{"formula": "Ir atom dissolved interstitially in amorphous Si3N4", "case": "charge -1, Fermi level at mid-gap, mean over cells' lowest sites", "xc": "DD-PBE0 on r2SCAN geometries", "remark": "not checked against measurements; a learned potential made the glass; the guest binds to a flaw of the glass in some cells; the glass settled further in some cells", "solution energy referenced to the isolated Ir atom [eV]": -4.75}
{"formula": "Mg atom dissolved interstitially in amorphous Al2SiO5", "case": "charge 0, mean over cells' lowest sites", "xc": "DD-PBE0 on r2SCAN geometries", "remark": "not checked against measurements; a learned potential made the glass", "solution energy referenced to the isolated Mg atom [eV]": -1.58}